Computed values

- Ag2PdBa (R-3m, #166): PBEsol elastic tensor component C13 17.70 GPa, elastic tensor component C33 75.02 GPa, elastic tensor component C44 8.87 GPa, unscreened plasma energy averaged over polarisation directions 4.578 eV, in-plane Drude plasma frequency 5.153 eV, c-axis Drude plasma frequency 3.124 eV